DFT results

Calculations on the reaction Al* + F* + Al(CH3)3(g) → Al(CH3)* + AlF(CH3)2(g) at a top Al atom (originally bonded to 3 O and 3 F) on fluorinated alpha-Al2O3(0001), 15.3 F/nm² (surface unit cell of 1.37 nm²) with ωB97M-V//r2SCAN+rVV10 (remark: not checked against measurements) yield a ligand uptake energy (negative = exothermic) of 0.79 eV.
Calculations on the reaction Al(CH3)* + F* + Al(CH3)3(g) → Al(CH3)2* + AlF(CH3)2(g) at a top Al atom (originally bonded to 5 F) on 5-fold site of α-AlF3(01-12) (surface unit cell of 1.92 nm²) with rev-vdW-DF2//r2SCAN+rVV10 (remark: not checked against measurements; a state may be metastable) yield a ligand uptake energy (negative = exothermic) of 0.92 eV.
Calculations on the reaction Hf* + Hacnac(g) → Hf(acnac)* + H* (on O) (acnac = 4-iminopent-2-en-2-olate) at a top Hf atom (originally bonded to 6 O) on bare m-HfO2(-111) surface (surface unit cell of 1.31 nm²) with ωB97M-V//r2SCAN+rVV10 (remark: not checked against measurements) yield a ligand uptake energy (negative = exothermic) of -2.74 eV.